{"compound": "Co7NiSi8", "space_group": "R3", "method": "PET-OMat-S (machine-learned potential)", "remark": "without LO-TO splitting", "highest zone-center phonon frequency [cm-1]": 435}